DFT results

A (10-11)-oriented surface of Pd₂Cu₃ (space group R-3m) (7.0 Å slab) was studied in EAM (force field), where its surface energy equals 1.69 J/m2.